| crystal | symmetry | method | heat of formation [eV atom⁻¹] | experimental value |
|---|---|---|---|---|
| BiAgBa | P4/nmm | r²SCAN+rVV10 | -0.72 | - |
| Yb3S2F4 | I4/mmm | r2SCAN meta-GGA | -3.46 | - |
| CuPtCo2 | R-3m | r2SCAN meta-GGA | -0.12 | - |
| MgV2O6 (magnesium metavanadate) | C2/m | PBE0 | -2.55 | formation enthalpy = -526.19 kcal/mol (298 K) |
| Li3LaI6 | C2/m | r²SCAN+rVV10 | -1.49 | - |
| CeCaLi6N4 | P2/m | r2SCAN meta-GGA | -0.77 | - |
| SnTh2 | P63/mmc | DFT (PBE) | -0.40 | - |
| PtScLa | I4/mmm | BEEF-vdW | -0.86 | - |
| Ga5La3BaSi | Amm2 | r2SCAN meta-GGA | -0.72 | - |
| GdBO3 | Pnma | r2SCAN meta-GGA | -3.27 | - |
| beta-Cu4BaS3 | - | r2SCAN meta-GGA | -0.75 | - |
| CuScS2 | P3m1 | r2SCAN meta-GGA | -1.49 | - |
| SnAu2Sc | Fm-3m | r2SCAN meta-GGA | -0.57 | - |
| PbCu2SiS4 | Pmn21 | r²SCAN+rVV10 | -0.56 | - |
| LaRhSb | F-43m | r2SCAN meta-GGA | -0.97 | - |
| UGa2O6 | Cm | r²SCAN+rVV10 | -2.53 | - |